Simulation summary

Compound; Symmetry; Case; experimental value; Method; Remark; Result
InGaP2; P3m1; -4.5% (0001) biaxial strain; -; PET-OMAD-S (machine-learned potential); -; "energy relative to the unstrained cell 46.01 meV/atom; mean in-plane stress, positive in tension -7.622 GPa"
SiP2O6F2; P-3; -; -; mBEEF; -; hole mass (harmonic mean over directions) 2.717 m_e
Nb6AlPb; Pm-3; -; -; PET-MAD-S 1.6 (machine-learned potential); -; bulk modulus 135 GPa
Cs3TaSe3Te; Cmc21; -; -; PET-OMat-S (machine-learned potential); -; bulk modulus 11 GPa
Ni3In2Bi; P6/mmm; ordered P6/mmm structure with 33% unlike-atom pairs; -; MACE-MPA-0 (machine-learned potential); -; elastic Debye temperature 242.0 K
MgZn3SeTe3; R3m; using the MgCd3SeTe3 cell parameters; -; PBEsol; -; "elastic constant C13 7.07 GPa; elastic constant C33 51.13 GPa; elastic constant C44 16.41 GPa; Poisson's ratio (Hill average) 0.174; longitudinal speed of sound in a polycrystal 3.282 km/s; transverse speed of sound in a polycrystal 2.062 km/s"
AlMo8; I4/mmm; -; -; PET-OMat-S (machine-learned potential); -; bulk modulus 228 GPa
C6H10F6N2Si; P2/c; -; -; r2SCAN+D3(BJ); -; mean electron effective mass 2.43 electron masses
Mn5Co6Ga; Cmmm; -; -; MACE-MPA-0 (machine-learned potential); -; formation energy -0.1 eV per atom
Hg2CuTi-type Mn2CuSi; -; -; -; HSE06; doubtful; net magnetic moment 0.1 μB per atom
CoSeS; Pmn21; ferromagnetic; -; optPBE-vdW; -; net magnetic moment 0.1 μB per atom
NpSi2; C2/c; +3% biaxial strain in the (010) plane, other dimensions held; -; N12; -; net magnetic moment 0.0 μB per atom
ZrMo3S8; Imm2; +2% (010) biaxial strain; -; r2SCAN+D3(BJ); -; "energy relative to the unstrained cell 11.25 meV/atom; mean in-plane stress, positive in tension 4.746 GPa"
Cd4Hg2SeTe5; Cm; -; -; HSE06; -; "lattice constant a 17.01 Å; lattice constant b 4.592 Å; lattice constant c 10.94 Å; density 6.325 g/cm³; mean distance to the nearest neighbour 2.784 Å; β of the conventional cell 105.6 °"
ZnSnH6; R-3; -; -; HSE06; -; density of states within about 0.2 eV of the Fermi level 0.083 states/eV per atom
Ag2ZnSiS4; Pc; at 6 GPa; -; HSE06; -; mean electron effective mass 0.24 electron masses
Ag8Ge; I4/mmm; -; -; PET-OMAD-S (machine-learned potential); without LO-TO splitting; highest zone-center phonon frequency 155 cm⁻¹
HfVS2Se2; P-3m1; -; -; r2SCAN+rVV10; -; formation energy -1.3 eV per atom
RbTlCu2H4; F-43m; using the RbKCu2H4 cell parameters; -; HSE06; doubtful; hole mass (harmonic mean over directions) 0.606 m_e
La3CeCu2O8; Amm2; P = 6 GPa; -; PBEsol; -; largest spin moment on one atom 0.007 μB
Sn2Si4C3Ge3; Pmm2; +2% (010) biaxial strain; -; r2SCAN; -; "lattice constant a 3.724 Å; lattice constant b 10.97 Å; lattice constant c 5.219 Å; density 4.703 g/cm³; mean distance to the nearest neighbour 2.130 Å; shortest distance from Sn to its first shell of neighbours 2.258 Å"
Cu2GaAlS2Se2; C2; -; -; LDA+SOC; -; calculated smallest direct gap 0.806 eV
silicon; C2/m; -; Si (diamond, Fd-3m): smallest direct gap = 3.4 eV (approximate); DD-r2SCANH; -; calculated smallest direct gap 1.106 eV
Ba2AgNiSb2; P-6m2; -; -; GAM; -; volume 32 Å³ per atom
PbHg3Te4; R3m; -; -; LAK; doubtful: the gap is so narrow that the bands may be inverted; hole mass (harmonic mean over directions) 0.131 m_e
InGaPSb; R3m; uniaxial strain ∥ [11-20]: +1.5%; -; r2SCAN; -; "lattice constant a 4.242 Å; lattice constant c 42.12 Å; density 5.070 g/cm³; mean distance to the nearest neighbour 2.557 Å; shortest distance from Sb to its first shell of neighbours 2.654 Å; longest distance from Sb to its first shell of neighbours 2.790 Å"
Ni2PdAl; P4/mmm; -; -; r2SCAN; -; net magnetic moment 0.2 μB per atom
W2B3; Cmcm; using the Cr2B3 cell parameters; -; r2SCAN; -; "density of states within about 0.2 eV of the Fermi level 0.296 states/eV per atom; shear modulus (Hill average) 344.4 GPa; Young's modulus (Hill average) 891.4 GPa; Poisson's ratio (Hill average) 0.294; longitudinal speed of sound in a polycrystal 8.281 km/s; transverse speed of sound in a polycrystal 4.472 km/s"
TeAs2; P-3m1; uniaxial strain ∥ [1-100]: +1.5%; -; r2SCAN; -; calculated band gap 0.0 eV
InGaSe2; P3m1; -; -; HSE06+D3; -; volume 27 Å³ per atom
La2MnZnAs2S2; P-4m2; +1% (100) biaxial strain; -; AM05; -; net magnetic moment 0.0 μB per atom
Mo2IrCo5; Amm2; under +2.25% shear between [010] and [100]; -; PBEsol; -; "reflectance at 589 nm 65.96 %; refractive index at 193 nm 1.017"